First-principles data

## Cs₂LaGaO₄ [I4̄]
r²SCAN results
calculated band gap: 3.8 eV

## Si₂O₃S [Ima2]
DD-r2SCANH results
calculated band gap: 8.1 eV

## Ru₄AlSi₃ [P4/mmm]
r²SCAN results
calculated band gap: 0.0 eV

## Ba₂ZnP₂ [Ibam]
HSE06 results
calculated band gap: 1.2 eV

## CeThO4 [P4/mmm]
HSE06 results
calculated band gap: 3.3 eV

## RbVO2(IO3)2 [P-1]
DD-r2SCANH with spin-orbit coupling results
calculated band gap: 5.5 eV

## CsAlTe₂ [C2/c]
HSE06 results
calculated band gap: 2.8 eV

## Pb₆I₃Br₁₁ [C2/m]
HSE06 results
calculated band gap: 2.5 eV